Y₂ZnCu (space group No. 225)
functional: LDA
remark: doubtful: it includes the strain energy of another functional's geometry
E_mix (ref. YZn and YCu, both Pm3̄m): 14.37 meV per atom